Calculated properties

compound  system  theory  remark  O 1s core-level binding energy (CLBE, from the surface's pre-adsorption vacuum level, aligned to one measured peak) [eV]
clean p(2×2)-reconstructed Si0.5Ge0.5(100) surface with asymmetric dimers  O atom (bonded to H and C, and to Si of the surface) of intact adsorbed EtOH, θ = 0.82 nm⁻²  HSE06 ΔSCF on r2SCAN+rVV10 geometries  one random arrangement of the alloy  539.56